Task: estimate the r²SCAN+rVV10 result for Immm CsS(011) on Fd-3m Ge(110).
Answer: work of interfacial separation 0.44 J/m^2, shortest film–substrate distance 2.61 angstrom and interfacial dipole energy -2.18 eV

Task: estimate the r²SCAN+rVV10 result for Fddd TiGe2(010) on P42/mnm CrO2(101).
Answer: work of interfacial separation 2.58 J/m^2, shortest film–substrate distance 1.81 angstrom and contact potential difference -1.39 eV

Task: estimate the r²SCAN+rVV10 result for TiIr3 (111) grown on FeP2 (010) (remark: this method failed a lab check: work of separation).
Answer: work of interfacial separation 4.33 J/m^2

Q: What does r²SCAN+rVV10 give for SiGe (110) grown on BaSrTi2O6 (100) [perovskite (110)]?
A: The work of interfacial separation is 1.75 J/m^2, the shortest film–substrate distance is 1.70 angstrom and the interfacial dipole energy is 1.35 eV.

Task: estimate the r²SCAN+rVV10 result for RuGa2 (010) grown on hexagonal CuI (10-10).
Answer: work of interfacial separation 1.20 J/m^2, shortest film–substrate distance 2.42 angstrom and interfacial dipole energy 0.29 eV

Q: What does r²SCAN+rVV10 give for InSb (110) grown on hexagonal CdS (11-20)?
A: The work of interfacial separation is 0.38 J/m^2, the shortest film–substrate distance is 2.53 angstrom and the interfacial dipole energy is -0.23 eV.

Task: estimate the r²SCAN+rVV10 result for Pnna SnWO4(010) on R-3c RhF3(01-12).
Answer: work of interfacial separation 1.53 J/m^2 and shortest film–substrate distance 2.16 angstrom

Q: What does r²SCAN+rVV10 give for YPt3 (100) grown on Hf5Si3 (10-10)?
A: The work of interfacial separation is 5.45 J/m^2, the shortest film–substrate distance is 2.30 angstrom and the contact potential difference is 1.53 eV.